Calculations on titanium monoselenide (TiSe) (space group P-6m2) with HSE yield a calculated band gap Eg of 0.00 eV. With SCAN, we obtain for Hf2Sn (space group I4/mmm) a calculated band gap Eg of 0.00 eV. With LDA, we obtain for AgAuC4Rb2 (space group P-4m2) (2:2 superlattice) a calculated band gap Eg of 2.36 eV. With rVV10, we obtain for Al4CoNiPt2 (space group Pmmm) a calculated band gap Eg of 0.00 eV. With HSE, we obtain for MnO4W (space group Cmcm) (remark: not the ground state) a calculated band gap Eg of 3.74 eV. Calculations on Mg2SSe3Zn2 (space group Fmm2) (1:1 superlattice) with GLLB-SC yield a calculated band gap Eg of 3.51 eV. In experiments on Au2Al (phase not stated), the band gap is 0 eV (metallic, no gap). Calculations on Au2Al (space group Pnma) with HSE yield a calculated band gap Eg of 0.00 eV. In experiments on PtTi3 (A15, Pm-3n), the band gap is 0 eV (a metal, no gap). With HSE, we obtain for PtTi3 (space group Pm-3m) a calculated band gap Eg of 0.00 eV. Calculations on AgFePd2 (space group P4/mmm) with v2-sregTM yield a calculated band gap Eg of 0.00 eV. Calculations on dichromium phosphide (Cr2P) (space group Fm-3m) with r²SCAN yield a calculated band gap Eg of 0.00 eV. With GGA-PBEsol, we obtain for Co2PdPtSi2 (space group P-4m2) a calculated band gap Eg of 0.00 eV. Calculations on InN2Ti6Tl (space group P4/mmm) (2:2 superlattice) with HSE yield a calculated band gap Eg of 0.00 eV. Calculations on B2In (space group P6/mmm) with LDA (VWN) yield a calculated band gap Eg of 0.00 eV. With vdW-DF-C09, we obtain for Ga2GeLaPd (space group Imm2) a calculated band gap Eg of 0.00 eV. With HSE, we obtain for HfZr6In (space group P-6m2) a calculated band gap Eg of 0.00 eV. Calculations on CdNY3 (space group P4/mmm) with r²SCAN-L yield a calculated band gap Eg of 0.00 eV. With PBEsol+SOC, we obtain for a nanosheet of At2Pb a calculated band gap Eg of 0.98 eV. With mBJ, we obtain for Sr4AgAuO4F2 (space group C2/m) a calculated band gap Eg of 3.73 eV. With GGA-PBEsol, we obtain for C3SZr4 (space group Cmmm) a calculated band gap Eg of 0.00 eV. With GGA-PBEsol, we obtain for ZnInPO (space group Pmc21) a calculated band gap Eg of 0.00 eV. Calculations on KNaYb2Se4 (space group P-3m1) (2 + 2 superlattice) with GGA-PBEsol (remark: 4f levels left out) yield a calculated band gap Eg of 1.78 eV. Calculations on AgAl (space group P-3m1) (2:2 superlattice) with LDA yield a calculated band gap Eg of 0.00 eV. Calculations on AlCoMn2Sc2 (space group C2/m) with r²SCAN yield a calculated band gap Eg of 0.00 eV. Calculations on Fe2PtTa (space group P4/mmm) with r²SCAN yield a calculated band gap Eg of 0.00 eV.